First-principles data

## Zn₅S₄Se in I4̄m2, no. 119, -1.2% equibiaxial strain in (001)
PET-OMat-S (machine-learned potential) results
E_strain: 1.668 meV/atom
average in-plane stress (σxx + σyy)/2 (tensile > 0): -1.075 GPa

## NaY₂CuS₄ in Cmcm, no. 63, uniaxially strained by +1.5% along [001], zero transverse strain
PBEsol results
E_strain: 1.567 meV/atom
axial stress under uniaxial loading (tensile positive): 1.586 GPa

## wurtzite aluminum nitride in P6₃mc, no. 186, uniaxially strained by +1.5% along [112̄0], zero transverse strain
MEAM (force field) results
E_strain: 2.295 meV/atom
axial stress under uniaxial loading (tensile positive): 4.465 GPa

## Ge₃SiO₈ in R3̄, no. 148, +2.4% (0001) biaxial strain, out-of-plane dimension fixed
SevenNet-l3i5 (machine-learned potential) results
E_strain: 18.15 meV/atom
average in-plane stress (σxx + σyy)/2 (tensile > 0): 13.30 GPa

## Li₃SbNi₂O₆ in C2/c, no. 15, +0.75% equibiaxial strain in (100)
PET-OMat-S (machine-learned potential) results
E_strain: 1.004 meV/atom
average in-plane stress (σxx + σyy)/2 (tensile > 0): 2.142 GPa

## L12 TiZn₃, +1% uniaxial deformation along [110]
SevenNet-l3i5 (machine-learned potential) results
E_strain: 0.464 meV/atom
axial stress under uniaxial loading (tensile positive): 0.974 GPa

## PdPtNi₂O₄ in C2/m, no. 12, +2.4% (100) biaxial strain, out-of-plane dimension fixed
LDA results
remark: doubtful
E_strain: 15.40 meV/atom

## indium monotelluride in P6₃/mmc, no. 194, -0.75% uniaxial deformation along [112̄0]
PBE+D3(BJ) results
E_strain: 0.279 meV/atom
axial stress under uniaxial loading (tensile positive): -0.338 GPa

## Cd₅Hg₃Te₈ in Pm, no. 6, -1.5% equibiaxial strain in (010)
LDA results
E_strain: 3.137 meV/atom
average in-plane stress (σxx + σyy)/2 (tensile > 0): -0.930 GPa

## Cr2AgTe4 in Fd-3m, -1% biaxial strain in the (001) plane
PET-OMat-S (machine-learned potential) results
E_strain: 1.102 meV/atom
average in-plane stress (σxx + σyy)/2 (tensile > 0): -0.624 GPa

## AuCuSn8 in C222, +2% uniaxial strain along [100]
optB88-vdW results
E_strain: 1.879 meV/atom
axial stress under uniaxial loading (tensile positive): 0.817 GPa

## Ga₄AlAs₅ in I4̄, no. 82, -0.8% equibiaxial strain in (001)
GFN1-xTB (tight binding) results
E_strain: 0.764 meV/atom
average in-plane stress (σxx + σyy)/2 (tensile > 0): -0.678 GPa

## In₂PAs in P4̄m2, no. 115, +0.8% equibiaxial strain in (110)
LDA results
E_strain: 0.856 meV/atom
average in-plane stress (σxx + σyy)/2 (tensile > 0): 0.623 GPa

## argutite (germanium dioxide), +1.5% equibiaxial strain in (001)
PBE results
E_strain: 3.569 meV/atom
average in-plane stress (σxx + σyy)/2 (tensile > 0): 4.180 GPa

## tausonite (strontium titanate), +1% equibiaxial strain in (001)
r2SCAN results
E_strain: 2.651 meV/atom
average in-plane stress (σxx + σyy)/2 (tensile > 0): 3.784 GPa

## rock-salt silver chloride in Fm3̄m, no. 225, +2.25% shear, axes [110] and [001]
r2SCAN results
E_strain: 0.186 meV/atom
shear stress: 0.122 GPa

## In2Al5As5Sb2 in R3m, -1% biaxial strain in the (0001) plane
PET-OMat-S (machine-learned potential) results
E_strain: 1.979 meV/atom
average in-plane stress (σxx + σyy)/2 (tensile > 0): -1.206 GPa

## CoPt₂NiSi₄ in Pm, no. 6, -3% (010) biaxial strain, out-of-plane dimension fixed
r2SCAN results
remark: doubtful
E_strain: 35.46 meV/atom

## wilkmanite (Ni3Se4) in C2/m, +1.5% biaxial strain in the (010) plane
SevenNet-0 (machine-learned potential) results
E_strain: 1.579 meV/atom
average in-plane stress (σxx + σyy)/2 (tensile > 0): 0.969 GPa

## InGa₂As₂Sb in Imm2, no. 44, -1% equibiaxial strain in (001)
r2SCAN results
E_strain: 1.606 meV/atom
average in-plane stress (σxx + σyy)/2 (tensile > 0): -0.983 GPa

## carbon in Fd3̄m, no. 227, +2% equibiaxial strain in (110)
PET-OMat-S+D3(BJ) (machine-learned potential) results
E_strain: 16.36 meV/atom
average in-plane stress (σxx + σyy)/2 (tensile > 0): 22.38 GPa

## Fe₅CoB₆ in Amm2, no. 38, +3.6% equibiaxial strain in (100)
PBE results
remark: doubtful
E_strain: 21.09 meV/atom

## GeBiSb₃Te₇ in P3m1, no. 156, +1.5% equibiaxial strain in (0001)
r2SCAN+rVV10 results
E_strain: 3.311 meV/atom
average in-plane stress (σxx + σyy)/2 (tensile > 0): 1.096 GPa

## anatase titanium dioxide in I4₁/amd, no. 141, -0.5% uniaxial deformation along [110]
Buckingham (force field) results
E_strain: 0.148 meV/atom
axial stress under uniaxial loading (tensile positive): -0.816 GPa